DFT results

crystal; space group; case; method; remark; isotropic hyperfine coupling constant of ⁶⁷Zn [MHz]; axial component (A∥ − A_iso)/2 of the ⁶⁷Zn hyperfine tensor [MHz]
wurtzite ZnO; P63mc; Cu on Zn's site next to a vacancy of O, charge +2, spin 1/2, about Cs symmetry, nucleus: Zn with 4 O at 1.96 to 2.02 Å, 3.09 Å from the atom with the most spin, mean of 2 alike; r²SCAN on HSE06 geometries; the isotropic part lacks core polarization; -2.96; -0.43